First-principles data

crystal, case, functional, remark, surface excess stress parallel to the cell edge of length 6.91 Å (positive values indicate tension) [N/m], surface stress σs perpendicular to the 6.91 Å cell vector (negative if compressive) [N/m], magnitude of the shear component of the surface stress along the 6.91 Å axis [N/m]
a free-standing (111) film of 5 cation layers cut from cubic (Fm-3m) HfO2, "at -3% biaxial strain, bare, held to its symmetry", r2SCAN+rVV10, not checked against measurements; keeps its phase only while its symmetry is held, 6.39, 6.38, 0.01